formula; symmetry; case; theory; remark; result
diamond cubic Si; Fd-3m; gallium-tin pair (GaSi–SnSi), charge 0, spin 1/2, about C3v symmetry, nucleus: Si with 3 Si at 2.34 to 2.36 Å and 1 Ga at 2.36 Å, 3.94 Å from the atom with the most spin, mean of 3 alike; r²SCAN on HSE06 geometries; probably depends on the cell's size; net spin on the atom (in its Voronoi cell) 0.021 electrons
m-HfO2; -; titanium replacing hafnium (TiHf), charge +1, spin 1/2, about C1 symmetry, nucleus: Hf with 7 O at 2.03 to 2.23 Å, 2.23 Å from the atom with the most spin; hybrid DFT (HSE06); -; "net spin on the atom (in its Voronoi cell) -0.010 electrons; net p spin on the atom (in its PAW sphere) -0.001 electrons; net d spin on the atom (in its PAW sphere) -0.010 electrons"